According to r2SCAN+rVV10, Pb3AuS4 (I4/mmm) has a ΔHf of -0.5 eV/atom.
At the PBE level, cubic Li-Pt-Ga compound LiPt2Ga (Fm-3m, no. 225) shows a ΔHf of -0.7 eV/atom.